First-principles data

Q: What does PBEsol on HSE06 geometries give for Sc on Al's site next to a vacancy of Al in wurtzite AlN [P63mc] (charge -2, spin 1/2, about C1 symmetry)?
A: The net spin on all the Al atoms is 0.03 electrons, the net spin on all the N atoms is 0.97 electrons and the net spin on all the Sc atoms is 0.00 electrons.

Task: estimate the PBEsol on HSE06 geometries result for the complex formed by a substitutional gallium impurity at the aluminum site and a substitutional silicon impurity at the aluminum site in θ-alumina [No. 12] (charge 0, spin 1/2, on the Al site with 4 O at a mean 1.77 Å and the Al site with 4 O at a mean 1.77 Å, about C1 symmetry) (remark: this charge is never the stable one).
Answer: net spin on all the Al atoms 0.08 electrons, net spin on all the Ga atoms 0.22 electrons, net spin on all the O atoms 0.48 electrons and net spin on all the Si atoms 0.22 electrons